Simulation summary

Calculations on the reaction CH3(g) + H* → CH4(g) (abstraction by a radical) at a surface Ge atom next to Ge on (001)-oriented silicon with a chemisorbed hydrogen adlayer (2×1 reconstruction) (2.36 nm² cell) with RPBE//r2SCAN+rVV10 (remark: r2SCAN+rVV10 missed its lab check on barriers) yield a forward barrier from the adsorbed state of -0.07 eV, a saddle-point energy relative to the reactant asymptote of 0.06 eV, an Ea,rev (from adsorbed products) of 1.60 eV and an overall energy barrier including desorption (largest rise from any state to a subsequent one) of 0.12 eV.
Calculations on the reaction N-H* + SiMe4 → N-SiMe3* + CH4 (first ligand exchange) on β-Si3N4(0001) with 6.0 NH2 and 6.0 NH per nm² (1.50 nm² cell) with HSE06-D3(BJ)//r2SCAN+rVV10 with a CCSD(T) cluster correction (remark: r2SCAN+rVV10 missed its lab check on barriers) yield a forward barrier from the adsorbed state of 2.45 eV, a saddle-point energy relative to the reactant asymptote of 1.98 eV, an Ea,rev (from adsorbed products) of 3.24 eV and an overall energy barrier including desorption (largest rise from any state to a subsequent one) of 2.45 eV.